Task: estimate the rev-vdW-DF2 result for a cluster of 3 W atoms on Si(100)-(2×1) whose dimers each bear one OH group and one H atom, with the OH groups confined to one side of the row (lowest form found, including any reaction with the surface) (remark: the same calculation in r2SCAN+rVV10 missed its lab check; an atom lies within the surface; includes the cost of raising sunken adatoms to the surface; it reacts with the surface, and a lower structure may well be missing).
Answer: binding energy per atom relative to isolated adatoms (positive = bound) 1.13 eV

Task: estimate the r2SCAN+rVV10 result for Mo2 adsorbed on CH3-terminated α-cristobalite SiO2(101) (4.9 Si-CH3/nm²) (lowest form found, unreacted with the surface) (remark: this method missed its lab check; rests on an intact structure that is metastable against reacting with the surface).
Answer: binding energy per atom relative to isolated adatoms (positive = bound) 1.29 eV, ΔE for detaching one adatom to infinite separation on the surface 2.59 eV, E_form per atom (vs. bulk metal) 4.45 eV and cohesive energy per atom of the adsorbed cluster, including its bonding to the surface, vs. free atoms (positive = bound) 1.54 eV

Task: estimate the r2SCAN+rVV10 result for Ag_6 cluster on the clean Ta-terminated θ-TaN(0001) surface (lowest form found, unreacted with the surface) (remark: this method missed its lab check; the program warned about an electronic state; the slab's magnetism may be an artefact).
Answer: binding energy per atom relative to isolated adatoms (positive = bound) 0.06 eV, ΔE for detaching one adatom to infinite separation on the surface 0.10 eV, E_form per atom (vs. bulk metal) -0.36 eV, cohesive energy per atom of the adsorbed cluster, including its bonding to the surface, vs. free atoms (positive = bound) 3.54 eV, reaction energy for dissociation into adsorbed fragments of 4 and 2 atoms 0.24 eV and reaction energy for dissociation into adsorbed fragments of 3 and 3 atoms 0.29 eV

Q: What does r2SCAN+rVV10 give for an adsorbed silver cluster of 4 atoms on single-layer MoS2 (lowest form found, unreacted with the surface) (remark: this method missed its lab check)?
A: The binding energy per atom relative to isolated adatoms (positive = bound) is 0.86 eV, the E_form per atom (vs. bulk metal) is 1.45 eV, the cohesive energy per atom of the adsorbed cluster, including its bonding to the surface, vs. free atoms (positive = bound) is 1.72 eV and the reaction energy for dissociation into adsorbed fragments of 2 and 2 atoms is 1.39 eV.

Task: estimate the HSE06+D3(BJ)//r2SCAN+rVV10 result for a 4-atom Ru cluster on bare α-MoO3(010) (lowest form found, unreacted with the surface) (remark: the same calculation in r2SCAN+rVV10 missed its lab check; the program warned about an electronic state).
Answer: binding energy per atom relative to isolated adatoms (positive = bound) 0.50 eV, cohesive energy per atom of the adsorbed cluster, including its bonding to the surface, vs. free atoms (positive = bound) 3.71 eV and reaction energy for dissociation into adsorbed fragments of 2 and 2 atoms 0.49 eV

Q: What does HSE06+D3(BJ)//r2SCAN+rVV10 give for a 4-atom Rh cluster on monolayer WS2 (lowest form found, unreacted with the surface) (remark: the same calculation in r2SCAN+rVV10 missed its lab check)?
A: The binding energy per atom relative to isolated adatoms (positive = bound) is 0.64 eV, the cohesive energy per atom of the adsorbed cluster, including its bonding to the surface, vs. free atoms (positive = bound) is 3.11 eV and the reaction energy for dissociation into adsorbed fragments of 2 and 2 atoms is 1.55 eV.

Q: What does RPBE give for a 5-atom Ti cluster on bare TiN(111), ending in Ti (lowest form found, unreacted with the surface) (remark: the same calculation in r2SCAN+rVV10 missed its lab check; the program warned about an electronic state; the slab's magnetism may be an artefact)?
A: The binding energy per atom relative to isolated adatoms (positive = bound) is 0.37 eV and the ΔE for detaching one adatom to infinite separation on the surface is 0.51 eV.

Q: What does PBEsol give for W_6 cluster on hydroxylated α-Al2O3(0001) with 15.3 bridging OH groups per nm² (lowest form found, unreacted with the surface) (remark: the same calculation in r2SCAN+rVV10 missed its lab check; rests on an intact structure that is metastable against reacting with the surface)?
A: The binding energy per atom relative to isolated adatoms (positive = bound) is 4.54 eV, the E_form per atom (vs. bulk metal) is 3.49 eV, the cohesive energy per atom of the adsorbed cluster, including its bonding to the surface, vs. free atoms (positive = bound) is 5.66 eV, the reaction energy for dissociation into adsorbed fragments of 4 and 2 atoms is 7.09 eV and the reaction energy for dissociation into adsorbed fragments of 3 and 3 atoms is 7.33 eV.